Simulation summary

Q: What does RPBE//rev-vdW-DF2 give for the splitting of surface-bound SiH3Cl into adsorbed SiH3 and one chlorine adatom on the silicon-terminated (112) face of tetragonal WSi2 precovered with 6.4 bromine atoms per square nanometer (supercell area of 1.24 nm²) (remark: the layer has a lower arrangement that the search missed; the surface itself rearranges; the layer rearranges into a higher form than its reference, and a lower one may exist)?
A: The transition-state energy referenced to the vapour-phase reactant is 2.91 eV.

Q: What does r2SCAN+rVV10//rev-vdW-DF2 give for the formation of Mo(C6H6)* and C6H6* from Mo(C6H6)2* on molybdenum (110) precovered with NH at an areal density of 9.1 × 10¹⁴ cm⁻² (supercell area of 1.75 nm²) (remark: the same calculation in rev-vdW-DF2 missed its lab check on clean surfaces' barriers; the layer has a lower arrangement that the search missed; the barrier may be too high, as the path starts above the reactants' lowest state; the saddle has no imaginary mode on a rigid slab; any barrier to entering the layer is left out; DFT didn't follow the whole path)?
A: The transition-state energy referenced to the vapour-phase reactant is -0.47 eV.

Q: What does RPBE//rev-vdW-DF2 give for the elementary step HCOOH* → CHOH* + O* on CH2CHCH2-covered Ir(211) with 1.8 preadsorbed CH2CHCH2 per nm² (supercell area of 1.09 nm²) (remark: any barrier to entering the layer is left out)?
A: The transition-state energy referenced to the vapour-phase reactant is 0.60 eV.

Q: What does rev-vdW-DF2 give for the elementary step NH3* → NH2* + H* on CO-covered Ru(0001) with 9.8 preadsorbed CO per nm² (supercell area of 1.02 nm²) (remark: this method missed its lab check on clean surfaces' barriers; any barrier to entering the layer is left out)?
A: The transition-state energy referenced to the vapour-phase reactant is -0.02 eV.

Q: What does optB88-vdW//rev-vdW-DF2 give for the decomposition of Al(C2H5)3* to Al(C2H5)2* + C2H5* on Cl-covered Al/Co-terminated CoAl(110) at 4.4 Cl/nm² (supercell area of 0.91 nm²) (remark: the same calculation in rev-vdW-DF2 missed its lab check on clean surfaces' barriers; the saddle has no imaginary mode on a rigid slab; the layer rearranges into a higher form than its reference, and a lower one may exist)?
A: The transition-state energy referenced to the vapour-phase reactant is -0.84 eV.

Q: What does rev-vdW-DF2 give for the reaction Rh(Me-amd)(CO)2* → Rh(CO)2* + Me-amd* on Rh(111) precovered with 23.5 B per nm² (1.57 nm² cell, Me-amd: N,N'-dimethylacetamidinate) (remark: this method missed its lab check on clean surfaces' barriers; the layer has a lower arrangement that the search missed; the surface itself rearranges; the search may have missed a lower arrangement of the layer; DFT didn't follow the whole path)?
A: The transition-state energy referenced to the vapour-phase reactant is -2.31 eV.

Q: What does rev-vdW-DF2 give for the reaction Ni(iPr-dad)2* → Ni(iPr-dad)* + iPr-dad* on Ni/Si-terminated NiSi(111) precovered with 3.9 I per nm² (1.54 nm² cell, iPr-dad: 1,4-diisopropyl-1,4-diazabutadiene) (remark: this method missed its lab check on clean surfaces' barriers; a lower path may have been missed; any barrier to entering the layer is left out)?
A: The transition-state energy referenced to the vapour-phase reactant is -0.24 eV.

Q: What does RPBE//rev-vdW-DF2 give for the reaction TiCpCl3* → Ti(cyclo[CCHCHCHCH])Cl3* + H* on Al-terminated Al3Ti(110) precovered with 5.0 C2H5 per nm² (supercell area of 1.4 nm²) (remark: the layer rearranges into a higher form than its reference, and a lower one may exist)?
A: The transition-state energy referenced to the vapour-phase reactant is 4.27 eV.

Q: What does r2SCAN+rVV10//rev-vdW-DF2 give for the reaction Al(CH3)2Cl* → Al(CH3)2* + Cl* on Al/Rh-terminated RhAl(110) precovered with 5.9 Cl per nm² (1.01 nm² cell) (remark: the same calculation in rev-vdW-DF2 missed its lab check on clean surfaces' barriers; only an estimate, as no saddle converged)?
A: The transition-state energy referenced to the vapour-phase reactant is -0.38 eV and the ΔEa,app (covered − clean), with gas-phase reference states is 1.45 eV.

Task: estimate the optB88-vdW//rev-vdW-DF2 result for SiH3Cl* → SiH3* + Cl* on Si-terminated CoSi2(111) with 9.9 Cl nm⁻² preadsorbed (supercell area of 1.12 nm²) (remark: the same calculation in rev-vdW-DF2 missed its lab check on clean surfaces' barriers; the layer has a lower arrangement that the search missed; the saddle has no imaginary mode on a rigid slab; the layer rearranges into a higher form than its reference, and a lower one may exist; may include a further rebuilding of the surface; DFT didn't follow the whole path).
Answer: transition-state energy referenced to the vapour-phase reactant 3.67 eV

Q: What does rev-vdW-DF2 give for the splitting of surface-bound AlI3 into surface-bound AlI2 and I on the Al/Ni-terminated (110) face of NiAl already carrying 3.2 CH2CHCH2 adsorbates per square nanometer (supercell area of 0.94 nm²) (remark: this method missed its lab check on clean surfaces' barriers; the surface itself rearranges)?
A: The transition-state energy referenced to the vapour-phase reactant is -1.38 eV.

Q: What does RPBE//rev-vdW-DF2 give for the reaction Ti(CH3)Cl3* → TiCl3* + CH3* on Si-terminated C54-TiSi2(111) precovered with 17.6 Ti per nm² (supercell area of 1.36 nm²)?
A: The transition-state energy referenced to the vapour-phase reactant is -2.94 eV.